First-principles data

GeTe [R3m, no. 160], polar rhombohedral structure, in compression along [2-1-10], other stresses relaxed by DFT (r2SCAN) => transverse strain ε⊥ orthogonal to [01-10] and the load under an applied compressive strain of 12% 6.6 %
BAs [F-43m, no. 216], tensile axis [111], superimposed isotropic tension held at 2 GPa, remaining stresses relaxed, with the hydrostatically expanded crystal as the stress and strain reference by DFT (r2SCAN) => lateral strain ε_lat normal to the plane containing the load axis and [1-10] at 1% longitudinal tensile strain -0.1 %, lateral strain ε_lat normal to the plane containing the load axis and [1-10] at 2.5% longitudinal tensile strain -0.2 %, lateral strain ε_lat normal to the plane containing the load axis and [1-10] at 5% longitudinal tensile strain -0.3 %, lateral strain ε_lat normal to the plane containing the load axis and [1-10] at 7.5% longitudinal tensile strain -0.4 %, lateral strain ε_lat normal to the plane containing the load axis and [1-10] at 10% longitudinal tensile strain -0.5 %, lateral strain ε_lat normal to the plane containing the load axis and [1-10] at 12.5% longitudinal tensile strain -0.5 %
ZnO [P63mc, no. 186], wurtzite, uniaxial compression along [10-10], all other stress components relaxed by DFT (r2SCAN) => lateral strain ε_lat parallel to [-12-10] at 0.8% axial shortening 0.4 %, lateral strain ε_lat parallel to [-12-10] at 2% axial shortening 1.0 %, lateral strain ε_lat parallel to [-12-10] at 4% axial shortening 2.0 %, lateral strain ε_lat parallel to [-12-10] at 6% axial shortening 3.1 %, lateral strain ε_lat parallel to [-12-10] at 8% axial shortening 4.3 %, lateral strain ε_lat parallel to [-12-10] at 10% axial shortening 5.7 %
AlAs [F-43m, no. 216], [211] tensile deformation with full transverse and shear relaxation by DFT (r2SCAN) => lateral strain ε_lat normal to the plane containing the load axis and [01-1] at 15% longitudinal tensile strain -2.8 %, lateral strain ε_lat normal to the plane containing the load axis and [01-1] at 17.5% longitudinal tensile strain -3.2 %, lateral strain ε_lat normal to the plane containing the load axis and [01-1] at 20% longitudinal tensile strain -3.5 %, lateral strain ε_lat normal to the plane containing the load axis and [01-1] at 22.5% longitudinal tensile strain -3.9 %
GaP [P63mc], wurtzite structure, in tension along [0001], other stresses relaxed by DFT (r2SCAN) => [2-1-10] lateral strain at a longitudinal tensile strain of 1% -0.2 %, [2-1-10] lateral strain at a longitudinal tensile strain of 2.5% -0.4 %, [2-1-10] lateral strain at a longitudinal tensile strain of 5% -0.6 %, [2-1-10] lateral strain at a longitudinal tensile strain of 7.5% -0.9 %, [2-1-10] lateral strain at a longitudinal tensile strain of 10% -1.0 %, [2-1-10] lateral strain at a longitudinal tensile strain of 12.5% -1.1 %
CdSe [P63mc], wurtzite structure, in tension along [10-10], other stresses relaxed by DFT (r2SCAN) => [-12-10] lateral strain at a longitudinal tensile strain of 1% -0.5 %, [-12-10] lateral strain at a longitudinal tensile strain of 2.5% -1.2 %, [-12-10] lateral strain at a longitudinal tensile strain of 5% -2.2 %, [-12-10] lateral strain at a longitudinal tensile strain of 7.5% -3.1 %, [-12-10] lateral strain at a longitudinal tensile strain of 10% -3.9 %, [-12-10] lateral strain at a longitudinal tensile strain of 12.5% -4.5 %
TaAl3 [I4/mmm], D022 structure, in compression along [100], other stresses relaxed by DFT (r2SCAN) => lateral strain ε_lat parallel to [010] at 0.8% axial shortening 0.3 %, lateral strain ε_lat parallel to [010] at 2% axial shortening 0.7 %, lateral strain ε_lat parallel to [010] at 4% axial shortening 1.5 %, lateral strain ε_lat parallel to [010] at 6% axial shortening 2.3 %, lateral strain ε_lat parallel to [010] at 8% axial shortening 3.4 %, lateral strain ε_lat parallel to [010] at 10% axial shortening 4.6 %
Ga2O3 [C2/m, no. 12], β-Ga2O3 structure, b < c < a, β = 104°, uniaxial compression along [001], all other stress components relaxed by DFT (r2SCAN) (remark: past the first instability in r2SCAN) => transverse strain ε⊥ orthogonal to [010] and the load under an applied compressive strain of 24% 14.3 %, transverse strain ε⊥ orthogonal to [010] and the load under an applied compressive strain of 24.2% 14.5 %, transverse strain ε⊥ orthogonal to [010] and the load under an applied compressive strain of 24.5% 15.3 %, transverse strain ε⊥ orthogonal to [010] and the load under an applied compressive strain of 25% 16.7 %, transverse strain ε⊥ orthogonal to [010] and the load under an applied compressive strain of 25.5% 19.2 %, transverse strain ε⊥ orthogonal to [010] and the load under an applied compressive strain of 26% 23.3 %
MoSi2 [P6222, no. 180], C40-type, [0001] tensile loading, transverse and shear stresses relaxed by DFT (r2SCAN) (remark: treated as a metal, though r2SCAN gives it a small gap) => [2-1-10] lateral strain at a longitudinal tensile strain of 1% -0.2 %, [2-1-10] lateral strain at a longitudinal tensile strain of 2.5% -0.6 %, [2-1-10] lateral strain at a longitudinal tensile strain of 5% -1.1 %, [2-1-10] lateral strain at a longitudinal tensile strain of 7.5% -1.6 %, [2-1-10] lateral strain at a longitudinal tensile strain of 10% -2.0 %, [2-1-10] lateral strain at a longitudinal tensile strain of 12.5% -2.4 %
Ru [P63/mmc, no. 194], ordered alloy formed by replacing 1 out of every 16 Ru atoms with Os, electrically neutral P-6m2 cell of Ru15Os, tensile test along [0001], fully relaxed apart from the imposed strain by DFT (r2SCAN) => [2-1-10] lateral strain at a longitudinal tensile strain of 10.4% -1.7 %, [2-1-10] lateral strain at a longitudinal tensile strain of 10.9% -1.8 %, [2-1-10] lateral strain at a longitudinal tensile strain of 12.5% -2.1 %, [2-1-10] lateral strain at a longitudinal tensile strain of 15% -2.6 %
GaSb [F-43m, no. 216], [110] tensile deformation with full transverse and shear relaxation by DFT (r2SCAN) => [001] lateral strain at a longitudinal tensile strain of 1% -0.4 %, [001] lateral strain at a longitudinal tensile strain of 2.5% -1.0 %, [001] lateral strain at a longitudinal tensile strain of 5% -2.2 %, [001] lateral strain at a longitudinal tensile strain of 7.5% -3.3 %, [001] lateral strain at a longitudinal tensile strain of 10% -4.5 %, [001] lateral strain at a longitudinal tensile strain of 12.5% -5.7 %
Ag3Sn [Pmmn, no. 59], D0a, cell axes b < c < a, [001] uniaxial tensile loading, transverse and shear stresses relaxed by DFT (r2SCAN) => lateral strain ε_lat normal to the plane containing the load axis and [100] at 13.8% longitudinal tensile strain -5.1 %, lateral strain ε_lat normal to the plane containing the load axis and [100] at 15% longitudinal tensile strain -5.5 %
TiAl [P4/mmm], L10 structure, under a constant hydrostatic tension of 2 GPa, in tension along [001], other stresses relaxed, stress and strain counted from the hydrostatic state by DFT (r2SCAN) => lateral strain ε_lat normal to the plane containing the load axis and [100] at 1% longitudinal tensile strain -0.3 %, lateral strain ε_lat normal to the plane containing the load axis and [100] at 2.5% longitudinal tensile strain -0.7 %